DFT results

With DD-RSH-CAM, we obtain for Sc_Pb in galena (lead sulfide) (Fm-3m, no. 225) a shortest Sc–S bond length, q = +1 of 2.61 Å and a Sc displacement from the ideal lattice site, charge state +1 of 0.00 Å.